{"formula": "monoclinic HgMoO4", "sg": "C2/c", "case": "silver substitutional on mercury", "xc": "the study of a defect in DD-RSH-CAM (with r2SCAN's lattice and size correction)", "donor ionisation energy E_C − E_D calculated with DD-RSH-CAM [eV]": 3.66, "E_A − E_VBM of the defect (DD-RSH-CAM) [eV]": 2.13, "min(E_T − E_V, E_C − E_T) for the deepest defect level in DD-RSH-CAM [eV]": 2.13}
{"formula": "β-CdP2", "case": "interstitial cobalt", "xc": "the study of a defect in DD-RSH-CAM (with r2SCAN's lattice and size correction)", "donor ionisation energy E_C − E_D calculated with DD-RSH-CAM [eV]": 0.34, "min(E_T − E_V, E_C − E_T) for the deepest defect level in DD-RSH-CAM [eV]": 0.34}
{"formula": "triclinic HfZr3O8", "sg": "P1", "case": "chlorine substitutional on oxygen", "xc": "the study of a defect in DD-RSH-CAM (on r2SCAN's structures)", "donor ionisation energy E_C − E_D calculated with DD-RSH-CAM [eV]": 0.83, "E_A − E_VBM of the defect (DD-RSH-CAM) [eV]": 5.71, "min(E_T − E_V, E_C − E_T) for the deepest defect level in DD-RSH-CAM [eV]": 0.83}
{"formula": "6H-SiC", "sg": "P6_3mc", "case": "interstitial silver", "xc": "the study of a defect in DD-RSH-CAM (with r2SCAN's lattice and size correction)", "donor ionisation energy E_C − E_D calculated with DD-RSH-CAM [eV]": 0.39, "E_A − E_VBM of the defect (DD-RSH-CAM) [eV]": 2.75, "min(E_T − E_V, E_C − E_T) for the deepest defect level in DD-RSH-CAM [eV]": 0.39}